Computed values

| crystal | system | method | Bader charge of the S atom in charge state +6 [e] | Bader charge of the S atom in charge state 0 [e] | Bader charge of the S atom in charge state -2 [e] |
|---|---|---|---|---|---|
| antiferroelectric PbZrO3 | point defect S(O), 4f site, 2 × Zr at mean 2.05 Å | r²SCAN | 1.66 | -1.19 | -1.18 |